Simulation summary

1. Cu2LiO3 (Pmmn): DFT (r2SCAN) n(Cu 3d) per atom summed over filled states 9.1, E_F-referenced center of mass of the occupied Cu 3d partial DOS -3.01 eV, n(O 2p) per atom summed over filled states 5.1, E_F-referenced center of mass of the occupied O 2p partial DOS -3.95 eV
2. Fe5Ga2Si (I4/mmm): DFT (r2SCAN) formation energy per atom -0.12 eV per atom
3. AuCePb (P63/mmc): DFT (r2SCAN) Bader partial charge averaged over Ce sites 1.51 e, Bader partial charge averaged over Au sites -1.02 e, Bader partial charge averaged over Pb sites -0.49 e
4. DyEu2NbO6 (I4/m): DFT (r2SCAN) hole eff. mass (c direction) 39 mₑ
5. Be2SnGeAs4 (I-4): DFT (r2SCAN) shear modulus μ 51.4 GPa, Young modulus 125 GPa, Poisson's ratio 0.21, calculated density 5.03 g/cc, bulk modulus under hydrostatic loading 71.9 GPa, universal anisotropy 0.31
6. BeF4FrLi (P21/c): DFT (r2SCAN) volume per atom 16.0 Å^3/atom
7. BiTe5Y6 (C2/m): r2SCAN+rVV10 formation energy per atom -1.49 eV per atom
8. Rb2KAlH6 (Fm-3m): r2SCAN with spin–orbit coupling spin splitting ΔE_VB 0.00 meV, valence-band spin-splitting strength α_v 0.00 eV Å, spin-splitting energy ΔE (CB) 0.00 meV, conduction-band spin-splitting constant α 0.00 eV Å
9. As2NaPd5 (Immm): DFT (r2SCAN) interband imaginary permittivity ε″ at 0.5 eV 68, interband imaginary permittivity ε″ at 0.75 eV 30, interband imaginary permittivity ε″ at 1 eV 28, interband imaginary permittivity ε″ at 1.25 eV 22, interband imaginary permittivity ε″ at 1.5 eV 20, interband imaginary permittivity ε″ at 2 eV 14
10. C3H3N7O3 (P-1): r2SCAN+rVV10 m_e* (DOS) 19 mₑ, conduction band effective density of states N_c at 300 K 2e+21 cm⁻³, energy separation to the next conduction band 0.00 eV, effective hole mass 4.1 mₑ, DOS effective mass m*_DOS (holes) 7.5 mₑ, N_v at 300 K 5.2e+20 cm⁻³
11. IrNi8S8 (Fm-3m): DFT (r2SCAN) Bader partial charge averaged over Ni sites 0.50 e, Bader partial charge averaged over Ir sites 0.57 e, Bader partial charge averaged over S sites -0.57 e
12. InMnS3Y (Pnma): r2SCAN+rVV10 CBM effective mass 2.00 mₑ
13. AlSb3Se6 (P21/m): r2SCAN+rVV10 formation energy relative to the convex hull 95 meV/atom, atomization energy per atom 3.20 eV per atom, calculated density 5.18 g/cc, ΔE_f with SOC -0.364 eV per atom
14. Rb2Sc2Se6U (C2/m): r2SCAN+rVV10 n(Rb 4p) per atom summed over filled states 6.0, VBM-referenced center of mass of the occupied Rb 4p partial DOS -11.37 eV, n(Sc 3d) per atom summed over filled states 1.6, n(U 6d) per atom summed over filled states 2.4, n(U 5f) per atom summed over filled states 2.9, VBM-referenced center of mass of the occupied U 5f partial DOS -0.64 eV
15. MoN3Y (P21/m): DFT (r2SCAN) valence-band separation E_v1 − E_v2 0.43 eV
16. YPd2Sb2 (P4/nmm): DFT (r2SCAN) EFG tensor eigenvalue V_zz for Y 2.27 ×10²¹ V/m², quadrupole asymmetry parameter for yttrium 0.00
17. Al2Br8V (C2/m): hybrid DFT (HSE06) computed bandgap energy 4.13 eV
18. BEuRu (P4/nmm): r2SCAN+rVV10 n(B 2p) per atom summed over filled states 2.3, E_F-referenced center of mass of the occupied B 2p partial DOS -3.44 eV
19. Al2NbRh3 (P4/mmm): DFT (r2SCAN) interband imaginary permittivity ε″ at 3 eV 16, interband imaginary permittivity ε″ at 5 eV 8.7
20. CuNpS5Sr2 (Cmc21): r2SCAN shifted to the HSE06 gap computed onset energy in excess of the band gap E_g 0.19 eV, direct absorption onset at α = 10 μm⁻¹ 0.91 eV, absorption coefficient at 589 nm from direct transitions 12 per μm, maximum theoretical PV efficiency for a 0.5-micrometer-thick absorber (direct absorption only) 16.8 %
21. Gd3O10U2 (Cm): r2SCAN+U shifted to the HSE06 gap refractive index along the b axis at 589 nm 2.40, refractive index at 589 nm for light polarized at 9° to a 2.41, n (λ = 589 nm, E nearly ⊥ ab) 2.67
22. Rb3AcNp2O9 (P-3m1): DFT (r2SCAN) volume per atom 17.3 Å^3/atom
23. GaMn3Zr2 (R-3m): DFT (r2SCAN) relative change in magnetic moment per unit volumetric strain, (dM/M)/(dV/V) 1.12, bulk modulus under hydrostatic loading 91.4 GPa
24. Ti8CrGa2 (Immm): DFT (r2SCAN) ⟨V_Bader⟩(Ti) 13.7 Å^3, ⟨V_Bader⟩(Cr) 21.6 Å^3, ⟨V_Bader⟩(Ga) 24.4 Å^3
25. GeV (P213): DFT (r2SCAN) formation energy per atom -0.26 eV per atom
26. Ba2Al3O6F (P-1): DFT (r2SCAN) formation energy relative to the convex hull 2 meV/atom, atomization energy per atom 6.16 eV per atom, calculated density 4.27 g/cc
27. Au2HfZn3 (P6/mmm): DFT (r2SCAN) product of resistivity and electron mean free path along the least favourable axis 20.5 ×10⁻¹⁶ Ω m²
28. BaIrZn2 (Cmcm): DFT (r2SCAN) free-carrier plasma energy without interband screening 4.00 eV, smallest principal Drude plasma energy ħω_p 2.78 eV, lowest plasmon energy ħω_pl 10.32 eV, quasi-static Q_LSPR (−ε_1/ε_2) at 633 nm 0.29, solar-weighted absorptance of an optically thick sample 44 %, visible light transmittance of a 10 nm film 32 %
29. Ca5Sr3 (Cmmm): DFT (r2SCAN) product of resistivity and electron mean free path along the least favourable axis 23.2 ×10⁻¹⁶ Ω m², transport spin polarisation 4 %
30. C26H18N6O12 (P-1): r2SCAN+rVV10 electron effective mass in a direction tilted 3 degrees from the a axis 4.7 mₑ, effective electron mass at 8° to the b* axis 29 mₑ
31. ReSSe (P-1): r2SCAN+rVV10 ⟨V_Bader⟩(Re) 13.5 Å^3, ⟨V_Bader⟩(Se) 24.1 Å^3, ⟨V_Bader⟩(S) 21.5 Å^3
32. MgPd5Si2Y (P4/mmm): DFT (r2SCAN) hyperbolic bandwidth 0.00 eV, interband ε_2 averaged over 800–2500 nm 29